r2SCAN+U gives La₂MnVO₆ (space group P2₁/c) an average partial charge on lanthanum by Bader partitioning of 2.15 e, an average partial charge on manganese by Bader partitioning of 1.56 e, an average partial charge on vanadium by Bader partitioning of 2.17 e and an average partial charge on oxygen by Bader partitioning of -1.34 e.

DFT-r2SCAN predicts that tetragonal KN3 (space group I4/mcm) has an average partial charge on potassium by Bader partitioning of 0.86 e and an average partial charge on nitrogen by Bader partitioning of -0.29 e.

DFT-r2SCAN predicts that KBC₃F₅ (space group P2₁/c) has an average partial charge on potassium by Bader partitioning of 0.93 e, an average partial charge on boron by Bader partitioning of 2.39 e, an average partial charge on carbon by Bader partitioning of 0.21 e and an average partial charge on fluorine by Bader partitioning of -0.79 e.

DFT-r2SCAN gives Ce(CO₃)₂ (space group I4̄2d) an average partial charge on cerium by Bader partitioning of 2.58 e, an average partial charge on carbon by Bader partitioning of 2.42 e and an average partial charge on oxygen by Bader partitioning of -1.24 e.

DFT-r2SCAN gives Mn₂FeNi (space group I4̄m2) an average partial charge on manganese by Bader partitioning of 0.33 e, an average partial charge on iron by Bader partitioning of -0.05 e and an average partial charge on nickel by Bader partitioning of -0.62 e.

DFT-r2SCAN gives ScRuB₂ (space group Pnma) an average partial charge on scandium by Bader partitioning of 1.62 e, an average partial charge on ruthenium by Bader partitioning of -0.44 e and an average partial charge on boron by Bader partitioning of -0.59 e.

r2SCAN+U+rVV10 gives AgMn5Cl12 (space group C2/m) an average partial charge on silver by Bader partitioning of 0.83 e, an average partial charge on manganese by Bader partitioning of 1.45 e and an average partial charge on chlorine by Bader partitioning of -0.67 e.

r2SCAN+rVV10 predicts that Rb₂AsCl₃F₂ (space group P1̄) has an average partial charge on rubidium by Bader partitioning of 0.88 e, an average partial charge on arsenic by Bader partitioning of 1.75 e, an average partial charge on chlorine by Bader partitioning of -0.68 e and an average partial charge on fluorine by Bader partitioning of -0.73 e.